- Mo₂WSeS₅, 2D slab: GFN1-xTB (tight binding) theoretical band gap 1.44 eV
- In2GaAlO6 in R3, neutral Ga vacancy, 40-atom cell: GGA-PBE average outward displacement of the defect's nearest neighbors 0.224 Å, maximum host-atom displacement 0.344 Å
- VMo3Te2S6 in Pm: PET-MAD-S 1.6 (machine-learned potential) (remark: doubtful: it includes the strain energy of another functional's geometry) excess enthalpy over a mechanical mixture of Pm VMo₃Te₈ and Pm VMo₃S₈ -49.87 meV per atom
- cubic TiHfO₄ in F4̄3m, Er at the Hf position (Er_Hf), substituted fraction x = 1/4: r2SCANh theoretical HOMO-LUMO gap 0.000 eV, M_tot per cell 2.063 μ_B, highest spin magnetic moment among all atomic sites 2.964 μ_B
- monoclinic HfTi₂VO₈ in Cm: r²SCAN formation energy -3.29 eV/atom
- GeS, sheet: GGA-PBEsol (remark: doubtful: it relaxed to a cell whose proportions differ from the given one's by over 8%) theoretical band gap 1.25 eV
- monoclinic PdSeS in P2₁/c: GGA-PBEsol N(E) within ~0.4 eV of EF 0.223 states/eV per atom, G_VRH 21.61 GPa, modulus of elasticity (Hill average) 55.47 GPa
- rhombohedral SnPb₃C₂Ge₂ in R3m: GGA-PBEsol formation energy 0.89 eV/atom
- monoclinic Ga₃AlPAs₃ in Pm, neutral vacant Al site (Va_Al), supercell size: 32 atoms, reference: pure elements: PBE+D3(BJ) (remark: doubtful: it includes the strain energy of another functional's geometry) defect formation enthalpy ΔHf 3.86 eV
- tetragonal SnSi in I4̄m2, (100)-oriented surface, 10.7 Å slab: GGA-PBE specific surface energy 0.55 J m⁻²
- NaCl-type LaSe, (001)-oriented surface, 15.3 Å slab: PBE+D4 vacuum work function 2.55 eV
- WC-type TaN, (112̄0)-oriented surface, 4.4 Å slab: r2SCAN+SOC theoretical band gap 0.00 eV; vs expt.: bulk TaN (ε, hexagonal B35): band gap 0 eV (a metal, no gap)